{"compound": "Nb6AsP5", "space_group": "Cm", "system": "+1% uniaxial strain along [001]", "method": "PBE", "longest As–X distance (X = first-shell neighbor) [Å]": 2.619, "average lateral strain [%]": -0.332}
{"compound": "InAlAsSb", "space_group": "Pmm2", "system": "+1.2% biaxial strain in the (001) plane", "method": "PBE", "longest As–X distance (X = first-shell neighbor) [Å]": 2.698, "lattice strain perpendicular to the (001) planes [%]": -1.220}
{"compound": "B4NP2As", "space_group": "Amm2", "system": "at 12 GPa", "method": "PBEsol", "longest As–X distance (X = first-shell neighbor) [Å]": 1.992, "volumetric strain [%]": -5.850}
{"compound": "In7GaAs6Sb2", "space_group": "Pm", "system": "+1.6% biaxial strain in the (100) plane", "method": "PBEsol", "longest As–X distance (X = first-shell neighbor) [Å]": 2.686, "lattice strain perpendicular to the (100) planes [%]": -1.213}
{"compound": "CdAsTe3", "space_group": "C2/m", "system": "-2% biaxial strain in the (001) plane", "method": "PBE+D3(BJ)", "longest As–X distance (X = first-shell neighbor) [Å]": 2.569, "lattice strain perpendicular to the (001) planes [%]": 1.096}
{"compound": "B3PAs2", "space_group": "Imm2", "system": "+0.8% biaxial strain in the (100) plane", "method": "r2SCAN", "longest As–X distance (X = first-shell neighbor) [Å]": 2.092, "lattice strain perpendicular to the (100) planes [%]": -0.195}
{"compound": "Cu4BiAs3S4", "space_group": "Pm", "system": "+0.8% biaxial strain in the (001) plane", "method": "PBEsol", "longest As–X distance (X = first-shell neighbor) [Å]": 2.555, "lattice strain perpendicular to the (001) planes [%]": -0.736}
{"compound": "In2GaAlP2As2", "space_group": "Pm", "system": "+1.2% biaxial strain in the (010) plane", "method": "PBE", "longest As–X distance (X = first-shell neighbor) [Å]": 2.690, "lattice strain perpendicular to the (010) planes [%]": -0.714}
{"compound": "Zn2As2O7", "space_group": "C2/m", "system": "-2.4% biaxial strain in the (010) plane", "method": "PBE", "longest As–X distance (X = first-shell neighbor) [Å]": 1.739, "lattice strain perpendicular to the (010) planes [%]": 2.927}
{"compound": "VSnAs2Cl2", "space_group": "P2/m", "system": "at 1.5 GPa", "method": "rVV10", "longest As–X distance (X = first-shell neighbor) [Å]": 2.522, "volumetric strain [%]": -3.003}
{"compound": "Nb2AsP", "space_group": "Imm2", "system": "-0.5% uniaxial strain along [100]", "method": "PBE", "longest As–X distance (X = first-shell neighbor) [Å]": 2.633, "average lateral strain [%]": 0.158}
{"compound": "Bi4AsTe4Cl", "space_group": "C2/m", "system": "-1% biaxial strain in the (100) plane", "method": "PBE+D3(BJ)", "longest As–X distance (X = first-shell neighbor) [Å]": 3.014, "lattice strain perpendicular to the (100) planes [%]": 1.162}